DFT results

[r²SCAN+rVV10] TiPt2Se4Te2 [P-3m1] (remark: without LO-TO splitting): highest-frequency Γ mode without LO–TO splitting = 276 cm^-1